{"formula": "amorphous form of InGaZnO4", "case": "Ga atom (bonded to 4 O; 3.48 Å from the defect) at an O vacancy holding one H (charge -1; as H on metal; the missing O was bonded to 1 In, 1 Ga and 2 Zn; nearest metals Ga at 2.0 Å, In at 2.1 Å, Zn at 2.3 Å, Zn at 2.4 Å and In at 3.6 Å)", "xc": "r2SCAN meta-GGA", "remark": "such values missed their lab check; a learned potential made the glass; it may ionize in a larger cell; metals trap two of the electrons, and in HSE06 such forms are almost never as stable as charge +1", "C_Q (e²qQ/h) of ⁷¹Ga [MHz]": 15.6, "asymmetry parameter of the nuclear quadrupole interaction": 0.50}
{"formula": "amorphous In-Ga oxide (In:Ga = 1:2)", "case": "Ga atom (bonded to 4 O; 3.51 Å from the defect) at interstitial H (charge +1; as a hydroxyl; nearest metals Ga at 2.4 Å, In at 2.5 Å, Ga at 2.6 Å, In at 2.7 Å and Ga at 2.8 Å)", "xc": "r2SCAN meta-GGA", "remark": "such values missed their lab check; a learned potential made the glass", "C_Q (e²qQ/h) of ⁷¹Ga [MHz]": -20.7, "asymmetry parameter of the nuclear quadrupole interaction": 0.79}
{"formula": "a-InGaO (In:Ga = 1:5)", "case": "Ga atom (bonded to 5 O; 2.91 Å from the defect) at interstitial H (charge +1; as a hydroxyl; nearest metals Ga at 2.4 Å, Ga at 2.6 Å, In at 2.7 Å, Ga at 2.9 Å and Ga at 3.6 Å)", "xc": "r2SCAN meta-GGA", "remark": "such values missed their lab check; a learned potential made the glass", "C_Q (e²qQ/h) of ⁷¹Ga [MHz]": -19.9, "asymmetry parameter of the nuclear quadrupole interaction": 0.51}
{"formula": "non-crystalline In–Ga–Zn oxide with [In]:[Ga]:[Zn] = 1:1:2", "case": "Ga atom (bonded to 5 O; to 4 O without the defect; 2.57 Å from the defect) at interstitial H (charge -1; as a hydroxyl; nearest metals Zn at 2.4 Å, Ga at 2.6 Å, Ga at 2.7 Å, Zn at 3.0 Å and Ga at 3.0 Å)", "xc": "LAK on r2SCAN geometries", "remark": "such values missed their lab check; a learned potential made the glass; metals trap two of the electrons, and in HSE06 such forms are almost never as stable as charge +1", "C_Q (e²qQ/h) of ⁷¹Ga [MHz]": 11.3}